| formula | system | functional | remark | segregation energy from a substitutional site in bulk NiSi2 (negative if bound) (most stable site) [eV] |
|---|---|---|---|---|
| Ni-for-Si substitution at the Σ5 (210)[001] STGB of fluorite NiSi2 | one antisite atom per 1.30 nm² | r²SCAN | not checked against measurements | -0.21 |